Computed values

With r²SCAN, we obtain for Sr/Mo co-substituted HfO2 (monoclinic, P21/c) with cation fractions of 6.25% and 6.25%, respectively (cell and ions relaxed to zero stress, single Hf28Sr2Mo2O64 SQS cell) (remark: not checked against measurements) an energy relative to the polar Pca21 phase of -37.0 meV per formula unit. With r²SCAN ΔSCF on r²SCAN+rVV10 geometries, we obtain for a C atom (in C3H10AlN2O; bonded to H, O and 2 C) of the adsorbed product of the step N-AlMe(OiPr)* + N2H4 → N-Al(OiPr)(NHNH2)* + CH4 (earlier: AlMe2(OiPr) monomer binds at N-H and loses Me as CH4) on AlN(10-10), with one NH2 on each top Al and one H on each top N (coverage 1.08 per nm²) (remark: not checked against measurements; the product may have lower forms) a core-level C 1s binding-energy shift (relative to C bonded to H, O and 2 C in gaseous AlMe2(OiPr)) of -0.99 eV, an initial-state part of the C 1s shift (relative to C bonded to H, O and 2 C in gaseous AlMe2(OiPr)) of 0.07 eV and a final-state (screening) part of the C 1s shift (relative to C bonded to H, O and 2 C in gaseous AlMe2(OiPr)) of -1.06 eV.